DFT results

Q: What does LDA give for IO6PtRb [P312] (remark: doubtful: it includes the strain energy of another functional's geometry)?
A: The enthalpy of formation is -1.0 eV/atom.